First-principles data

When a Zn atom (neighbours O at 1.90, 1.98, 1.99 and 2.20 Å; nearest metal Zn at 3.06 Å; 2.6 Å from the defect) at interstitial H (charge +1; as a hydroxyl; nearest metals Zn at 2.6 Å, In at 2.6 Å, In at 2.7 Å, Zn at 2.9 Å and Zn at 3.1 Å) in a-InGaZnO4 at a low density of 5.24 g/cm³ is calculated with DFT-r2SCAN (remark: not checked against measurements; a learned potential made the glass; without the cell's charged background, about 0.2 eV higher per unit of positive charge; with the core hole its sign may differ), the initial-state Zn 1s core-level shift (CLS) from the mean Zn binding energy in the defect-free film is 0.24 eV and the defect-induced initial-state shift in the Zn 1s binding energy of the same atom is 0.54 eV.